Compound	System	Functional	Slab thickness between the outermost non-H nuclei [Å]	Shortest distance between non-H atoms [Å]
zinc-blende Si0.5Ge0.5(110)	7.8 Å film with H-terminated surfaces	GGA-PBEsol	5.841	2.390